Formula; System; Theory; Remark; Thermochemical reaction threshold ΔE(0 K) [eV]
gas-phase dissociative electron attachment e⁻ + InH3(SMe2) → InH3⁻ + Me2S; -; PBE0-D3(BJ)//ωB97X-D3(BJ); not checked against measurements; 0.10
NH2⁺ + Ta(NH2)4 + 2e⁻ fragmentation channel of gas-phase Ta(NH2)5 under electron impact; -; ωB97M-V//ωB97X-D3(BJ); not checked against measurements; 14.65
the gas-phase ion-pair formation e⁻ + Ir(EtCp)(cod) → Ir(EtCp)⁻ + cod⁺ + e⁻; cod: 1,5-cyclooctadiene; ωB97M-V//ωB97X-D3(BJ); not checked against measurements; 12.67
gas-phase dissociative ionization e⁻ + AlMe3(C2H4) → AlMe3⁺ + C2H4 + 2 e⁻; -; PBE0-D3(BJ)//ωB97X-D3(BJ); not checked against measurements; 9.08
the gas-phase dissociative ionization e⁻ + Al(CF3)Cl → Al(CF3)⁺ + Cl + 2 e⁻; -; CCSD(T)//ωB97X-D3(BJ); not checked against measurements; 12.14
gas-phase DI channel e⁻ + GaH3(PH3) → 2e⁻ + GaH2(PH3)⁺ + H; -; r2SCAN-D4//ωB97X-D3(BJ); not checked against measurements; 9.37
the gas-phase dissociative ionization e⁻ + YH2(NH2) → YH2⁺ + NH2 + 2 e⁻; -; r2SCAN-D4//ωB97X-D3(BJ); not checked against measurements; 10.40
the gas-phase dissociative ionization e⁻ + O3 → O2 + O⁺ + 2 e⁻; parent molecule: ozone; r2SCAN-D4//ωB97X-D3(BJ); the double hybrid and the other functionals disagree; 14.58
RuF + O⁺ + 2e⁻ channel in the electron ionization of gas-phase RuOF; -; r2SCAN-D4//ωB97X-D3(BJ); "not checked against measurements; a ground state's spin is unsure"; 19.05
gas-phase dissociative electron attachment e⁻ + GaCl2(NMe3) → GaCl2⁻ + NMe3; -; PBE0-D3(BJ)//ωB97X-D3(BJ); not checked against measurements; -1.79
Cl⁻ formation from gaseous ZrCl3 by electron-induced ion-pair dissociation, leaving ZrCl2⁺; -; B2GP-PLYP-D3(BJ)//ωB97X-D3(BJ); not checked against measurements; 9.01
gas-phase dissociative ionization e⁻ + SH(OMe) → SH + OCH3⁺ (rearranged) + 2 e⁻; -; PBE0-D3(BJ)//ωB97X-D3(BJ); not checked against measurements; 9.76
MoF4(SH) + F⁺ + 2e⁻ channel in the electron ionization of gas-phase MoF5(SH); -; r2SCAN-D4//ωB97X-D3(BJ); not checked against measurements; 20.98
the gas-phase dissociative ionization e⁻ + BCl2(NH2) → BCl2⁺ + NH2 + 2 e⁻; -; PBE0-D3(BJ)//ωB97X-D3(BJ); not checked against measurements; 13.09
the gas-phase dissociative ionization e⁻ + WH2Cl3 → WHCl3 + H⁺ + 2 e⁻; -; CCSD(T)//ωB97X-D3(BJ); "not checked against measurements; a structure keeps a stray imaginary mode"; 15.80
electron-attachment-induced cleavage of vapor-phase C5F10O into neutral CF3C(O)C(CF3)2 and the atomic fluorine anion; parent molecule: perfluoro(3-methyl-2-butanone); PBE0-D3(BJ)//ωB97X-D3(BJ); not checked against measurements; 1.01